Simulation summary

r²SCAN ΔSCF on r²SCAN+rVV10 geometries run on hydroxylated anatase TiO₂ (001) facet with 4.7 singly coordinated OH groups per nm², Hf atom (in Cl3Hf; bonded to 3 Cl, and to 2 O of the surface) of the adsorbed product of the step O-H* + HfCl4 → O-HfCl3* + HCl, coverage 0.78 per nm² (remark: its lab check passed, but had no case like this; the real surface's full reconstruction is left out; its calibration, in a metal, may not carry over; the product may have lower forms; less sure for a transition metal in a compound) finished: EB(Hf 4f7/2) (adsorbate-free surface E_vac = 0, calibrated to one experimental line) = 22.34 eV
PBEsol ΔSCF on r²SCAN geometries run on diamond (carbon), substitutional tin paired with substitutional oxygen, charge -2, atom: C with 3 C at 1.46 to 1.53 Å and 1 Sn at 2.27 Å, 2.0 Å from the defect (remark: such values missed their lab check) finished: ΔBE(C 1s) vs. defect-free bulk = -4.53 eV
HSE run on low quartz (silicon dioxide), interstitial copper atom paired with boron substituting for silicon, charge +1, spin 1/2, about C1 symmetry finished: net spin magnetization summed over all B sites = 0.00 electrons, net spin magnetization summed over all Cu sites = 0.76 electrons, net spin magnetization summed over all O sites = 0.23 electrons, net spin magnetization summed over all Si sites = 0.01 electrons
B2GP-PLYP-D3(BJ)//ωB97X-D3(BJ) run on the gas-phase dissociative ionization e⁻ + SnH3Et → SnH3⁺ + C2H5 + 2 e⁻ (remark: not checked against measurements) finished: minimum energy thermochemically required for the reaction at 0 K = 10.28 eV
r²SCAN+rVV10 run on low-k organosilicate glass (SiCOH) with a 1:1 CH3:Si ratio (Si₂₂C₂₂O₃₃H₆₆ supercell), one triplet O2 molecule, at one cell's lowest site, centred 2.45 Å from the nearest atom of the undisturbed glass, closest contact O to H 2.72 Å (remark: not checked against measurements; the glass is a bond-switching model; the search can miss sites where the gas takes an electron or reacts) finished: energy of solution from the gas phase (negative if energetically favourable) = -0.26 eV, ZPE correction to the solution energy = 0.02 eV
r²SCAN+rVV10 run on Ca-doped polar orthorhombic Hf₀.₅Zr₀.₅O₂ (Pca2₁) with Ca on 6.25% of cation sites and charge-compensating vacancies on 3.12% of O sites, (111) film at +2% biaxial strain, one quasi-random Hf15Zr15Ca2O62 cell (remark: not checked against measurements) finished: one third of the trace of the static dielectric tensor at fixed strain = 26.2, out-of-plane static dielectric constant at fixed strain = 26.3, mean high-frequency relative permittivity = 4.75, κ along the long axis a (static, fixed strain) = 21.9, ε22^S (static) = 26.7, static k value along the polar c axis at fixed strain = 30.0
detailed balance with unit sticking on rev-vdW-DF2 run on SiCl3F adsorbed on Si-terminated C49-TiSi2(021) (axes a < c < b) (remark: this method missed its lab check on binding energies) finished: log10 k_des(200 °C) in s⁻¹ = 13.1, log10 k_des(300 °C) in s⁻¹ = 13.5, log10 k_des(400 °C) in s⁻¹ = 13.8
ωB97X-D3(BJ) run on formation of MoH(SiH₃)Cl₄ from MoCl₄ and SiH₄ by gas-phase oxidative addition (remark: a species has a lower, rearranged form) finished: q_Hirshfeld(Mo) in the product = 0.58 e
r²SCAN + defect scattering theory run on Al₅W in P6₃22, hexagonal, chlorine substituting for aluminum, the 2d Al site (remark: not checked against measurements; only the initial slope, as a whole at.% may add far less) finished: average residual resistivity per at.% over crystal directions, dilute limit = 56.9 μΩ cm per at.%, specific residual resistivity along the a axis (dilute limit) = 50.6 μΩ cm per at.%, c-axis residual resistivity per atomic percent in the dilute limit = 69.4 μΩ cm per at.%
LAK on r²SCAN geometries run on low-density amorphous structure of InGaZnO₄ at 5.53 grams per cubic centimetre, O atom (neighbours Ga at 1.81 Å (which has 3 O), Zn at 1.89 Å (4 O), Zn at 1.97 Å (5 O); 2.59 Å from the defect) at an O vacancy (charge +1; the missing O was bonded to 1 In, 1 Ga and 1 Zn; nearest metals Ga at 1.9 Å, In at 2.1 Å, Zn at 2.7 Å, Zn at 2.8 Å and Zn at 3.4 Å) (remark: not checked against measurements; a learned potential made the glass; it may ionize in a larger cell; this form is never the stable one in HSE06) finished: isotropic ¹⁷O hyperfine constant a_iso = -68.1 MHz, principal ¹⁷O hyperfine coupling constant of smallest magnitude = -57.9 MHz, principal ¹⁷O HFCC (middle in magnitude) = -58.2 MHz, ¹⁷O hyperfine tensor eigenvalue of greatest magnitude = -88.2 MHz
transition-state theory on r²SCAN+rVV10 run on TiN (100), bare, butanoic acid adsorbed, 1.16 nm² cell (remark: not checked against measurements) finished: Arrhenius desorption activation energy of the intact molecule at 250 °C = 1.31 eV, log10 of the prefactor of molecular desorption in s⁻¹ at 250 °C = 18.0, log10 of the first-order rate constant for molecular desorption in s⁻¹ at 150 °C = 2.4, log10 of the first-order rate constant for molecular desorption in s⁻¹ at 250 °C = 5.4, log10 of the first-order rate constant for molecular desorption in s⁻¹ at 350 °C = 7.4, log10 of the first-order rate constant for molecular desorption in s⁻¹ at 450 °C = 8.9
rev-vdW-DF2 run on Ni/Si-terminated NiSi(111) with adsorbed SiClI₂ (remark: this method missed its lab check) finished: energy of formation from HCl(g), SiH₄(g), HI(g) and H₂(g) = -3.70 eV
scalar-relativistic ωB97M-V run on an isolated pair of neutral Al and Cr atoms, lowest electronic state found, relative to the separate atoms (remark: not checked against measurements) finished: pair potential V(r) at r = 0.15 Å = 10733.6 eV, pair potential V(r) at r = 0.2 Å = 6128.7 eV, pair potential V(r) at r = 0.25 Å = 3879.9 eV, pair potential V(r) at r = 0.3 Å = 2641.1 eV, pair potential V(r) at r = 0.35 Å = 1793.9 eV, pair potential V(r) at r = 0.4 Å = 1247.1 eV
GGA-PBEsol run on pseudomorphic V overlayer on clean TiN(100) (remark: the same calculation in r2SCAN+rVV10 missed its lab check on wetting) finished: wetting energy per atom for monolayer 1 (relative to unstrained bulk metal, negative if wetting is favorable) = 1.16 eV, energy change per atom on transferring metal from its unstrained bulk to monolayer 2 = -0.52 eV, energy change per atom on transferring metal from its unstrained bulk to monolayer 3 = -0.23 eV, difference in surface energy between the 1 ML-covered and clean substrate, film atoms referenced to the bulk metal = 2.09 J m-2
rev-vdW-DF2 run on Rh(EtCp)(CO)2 adsorbed on Rh(111) finished: shortest bond from adsorbate Rh to surface Rh = 2.64 Å, d(C_ads–Rh_surf), shortest = 1.93 Å, length of the longest C-C bond within the adsorbed species = 1.53 Å, maximum Rh–C bond distance in the adsorbate = 2.31 Å, C–O bond distance in the adsorbate = 1.18 Å
r²SCAN+rVV10 run on hydrogenated amorphous silicon carbide (SiC:H) with 42% H (modelled as Si40C44H60), reaction Si-CH3 + NH3 → Si-NH2 + CH4 of one molecule with one Si-CH3 bond, mean over 3 typical bonds (remark: this method missed its lab check on reaction energies; the glass is a bond-switching model) finished: reaction energy (relative to the gas-phase molecule and pristine glass, by-product in the gas phase, negative if exothermic) = -0.75 eV